Simulation summary

## Mn₃Pd(011̄5) surface (No. 166)
r²SCAN results
surface energy: 1.66 J/m^2

## Mn₃CoGe(111) surface (No. 198)
r²SCAN results
surface energy: 1.65 J/m^2

## V₆ZnIn(100) surface (No. 123)
r²SCAN results
surface energy: 2.01 J/m^2

## MgPdW₂O₈(101) surface (No. 131)
r²SCAN results
remark: may be polar
surface energy: 0.54 J/m^2